DFT results

HSE06 run on Ta3In (110) [P4/mmm], 9.6 Å film finished: theoretical energy gap = 0.0 eV
HSE06 run on IrNi2Ge [P4/mmm], Ir-site Cu, 1 in 8 finished: DOS within ~0.4 eV of EF = 0.411 states/eV per atom
B3LYP run on LuScTaNbO8 [P2] (remark: doubtful: it includes the strain energy of another functional's geometry) finished: alloy formation enthalpy from the P2 parent compounds LuScTa2O8 and LuScNb2O8 = -0.711 meV/atom
r2SCAN run on ordered SrMg0.5Zn0.5, thin film exposing the (110) face, about 8 Å thick finished: WF = 2.9 eV
PBEsol run on potassium fluorozirconate (K2ZrF6) [C2/c], (110) slab, 11.3 Å film finished: electron affinity = 1.2 eV
r2SCAN+D3(BJ) run on ScSbSe2Te [P1], neutral Sc vacancy (next to 3 Se and 3 Te), 40-atom cell, from the pure elements finished: formation energy = 5.5 eV
HSE06 run on Ba2SrAg (100) [Pnma], 12.7 Å film finished: theoretical energy gap = 0.0 eV
r2SCAN run on Sr2Au3Ga4Bi [P-4m2], neutral Ga vacancy (site 1 of 3), 30-atom cell finished: DOS within ~0.4 eV of EF = 0.415 states/eV per atom
r2SCANh run on HfZrO4 [Pmn21] finished: median optical transition energy = 9.806 eV
BLYP run on GaAlBP3 [Cm], neutral interstitial Li atom, 36-atom cell, from the pure elements (remark: doubtful: it includes the strain energy of another functional's geometry) finished: formation energy = 1.2 eV
PBEsol run on Pt7ZnSi2 [I4/mmm], neutral antisite Zn on the Pt sublattice (4-fold site), 30-atom cell finished: DOS within ~0.4 eV of EF = 0.418 states/eV per atom
LDA run on Na2CdTiO4 (100) [I-4], 12.7 Å film finished: ionisation energy = 6.2 eV
HISS run on Sr3PdP4 (100) [Immm], 11.5 Å film finished: DOS within ~0.2 eV of EF = 0.442 states/eV per atom
OFR2 run on V2Pt9Au [P4/mmm] finished: DOS within ~0.4 eV of EF = 0.935 states/eV per atom, spin polarisation of the electronic states near the Fermi level = 30.87 %, maximum local spin moment = 1.015 μ_B
WC run on CaNi4O8 [R-3m] finished: DOS within ~0.4 eV of EF = 0.591 states/eV per atom, spin polarisation of the electronic states near the Fermi level = 29.28 %, maximum local spin moment = 1.302 μ_B
PET-OMAD-S (machine-learned potential) run on Hg2ZnTe3 [Cc] (remark: without LO-TO splitting) finished: highest Γ-point phonon frequency = 176 cm-1